| compound | system | method | remark | Si–N separation at the saddle point for the bond that forms [angstrom] | H–O separation at the saddle point for the bond that forms [angstrom] | dTS(N–H) of the bond cleaved in the reaction [angstrom] | dTS(Si–O) of the bond cleaved in the reaction [angstrom] | lower bound on the saddle-point imaginary frequency [cm^-1] | ZPE correction to ETS (reference: separated reactants) [eV] |
|---|---|---|---|---|---|---|---|---|---|
| model SiOCH: methylated a-SiO2, 2.8 Si-CH3 nm⁻², 1.4 OH nm⁻² | reaction C3H9Si* + HNMe2 → C5H15NSi + H* (HNMe2 = dimethylamine) at a full inhibitor layer of (dimethylamino)trimethylsilane (bound by SiMe3(NMe2) + H* → SiC3H9* + C2H7N; 0.7 per nm²), 1.45 nm² of surface per supercell | r2SCAN+rVV10 | one patch of a glass that a learned potential made; the slab may have a lower form | 1.90 | 1.62 | 1.05 | 2.38 | 94 | 0.08 |